Calculated properties

| formula | method | mean atomic volume [Å³ per atom] |
|---|---|---|
| kappa-FeMo₄Hf₉ | r²SCAN | 19.5 |